formula  space group  system  theory  result
La2Rh3Zn  R-3m  Cu(Zn) defect, 1 out of 4  r2SCAN+SOC  electronic density of states near the Fermi level (within about 0.4 eV) 0.476 states/eV per atom
ordered Sr0.5Ca0.5IrIn4  Pmm2  -  vdW-DF2  electronic density of states near the Fermi level (within about 0.4 eV) 0.396 states/eV per atom; E_mix (ref. SrIrIn4 and CaIrIn4, both Pmma) 0.889 meV per atom
Hf6InPb  P-6m2  -  TM  electronic density of states near the Fermi level (within about 0.4 eV) 0.767 states/eV per atom
Hf5Ge3  P63/mcm  -  OFR2  electronic density of states near the Fermi level (within about 0.4 eV) 0.494 states/eV per atom